Calculated properties

compound  space group  case  method  remark  result  expt.
Sn2CSi5  Cmm2  -  PET-OMAD-S (machine-learned potential)  -  wavenumber of the lowest-lying optical phonon at the Brillouin zone centre (negative if imaginary) 72.92 cm^-1  -
CeLaFe2Si2  P4mm  -  DFT (PBEsol)  -  a-axis length 4.018 angstrom; lattice constant c 6.819 angstrom; calculated density 6.740 g/cm^3; mean nearest-neighbor separation 2.511 angstrom  -
Li2TaNbS6  Pmc21  -  DFT (PBE)  -  enthalpy of formation -1.04 eV/atom  -
SrPd2As2  I4/mmm  (001) in-plane biaxial strain of +2%  DFT (r2SCAN)  -  perpendicular strain ε⊥ along the (001) normal -1.972 %  -
CdZnW2O8  P2  ε_biax = +3% in the (100) plane, all other strains zero  PET-OMat-S (machine-learned potential)  -  energy relative to the unstrained structure 18.01 meV/atom; mean in-plane stress σ∥ (positive = tensile) 6.948 GPa  -
LuGaO3  R3c  -  DFT-LDA  without LO-TO splitting  highest phonon wavenumber at q = 0 (without LO–TO splitting) 672 cm^-1  -
α-lithium nitride  -  (0001) in-plane biaxial strain of +1%  DFT (PBE)  -  calculated E_gap 1.08 eV  unstrained Li3N (P6/mmm): band gap = 2.2 eV (300 K)
VNbSi4  C2/m  -  DFT (r2SCAN)  -  calculated E_gap 0.00 eV  -
A-type gadolinia  -  uniaxial strain ∥ [1-100]: -4.5%  optB86b-vdW+U  -  highest spin moment of any atom 6.841 μB  -
TaNbVN3  P-6  -  DFT (PBEsol)  doubtful: the k-mesh, or the interpolation on it, may be too coarse  density of states N(E) averaged over approximately EF ± 0.2 eV 0.223 states/eV per atom  -
MgF2 (magnesium fluoride)  Pa-3  at 10 GPa  hybrid DFT (HSE06)  -  calculated E_gap 9.97 eV  MgF2 (P42/mnm) at ambient pressure: optical gap = 11.8 eV (single crystal)
3R-cuprous aluminate  -  -  rVV10  doubtful: it includes the strain energy of another functional's geometry  enthalpy of formation -2.25 eV/atom  -
CuGa5Se8  P-42m  -  PBE+D3(BJ)  doubtful: it includes the strain energy of another functional's geometry  enthalpy of formation -0.54 eV/atom  -
HfW2CN2  P3m1  at 12 GPa  DFT (PBEsol)  -  density of states N(E) averaged over approximately EF ± 0.2 eV 0.414 states/eV per atom  -
ordered Ta2.5Nb0.5Sb  P-4m2  ε_biax = +2% in the (001) plane, all other strains zero  DFT (PBE)  -  density of states N(E) averaged over approximately EF ± 0.2 eV 0.421 states/eV per atom; energy relative to the unstrained structure 19.63 meV/atom; mean in-plane stress σ∥ (positive = tensile) 8.170 GPa  -
beta-manganese dioxide  P42/mnm  (001) in-plane biaxial strain of -0.5%  LDA+U  -  net magnetic moment μ 0.00 μB per atom  -